With r²SCAN, we obtain for a Zn atom (bonded to 3 O; to 4 O without the defect; 2.45 Å from the defect) at an O vacancy holding two H (charge +2; as one H on metal and a hydroxyl; the missing O was bonded to 1 Ga and 2 Zn; nearest metals Ga at 1.8 Å, Zn at 2.5 Å, Zn at 2.8 Å, In at 3.1 Å and Ga at 3.7 Å) in a-InGaZnO4 at a low density of 4.75 g/cm³ (remark: not checked against measurements; a learned potential made the glass; without the cell's charged background, about 0.2 eV higher per unit of positive charge; with the core hole its sign may differ) an initial-state Zn 1s binding-energy shift (relative to its element's mean in the defect-free film) of 0.94 eV and an initial-state Zn 1s binding-energy shift (relative to the same atom without the defect) of 1.10 eV.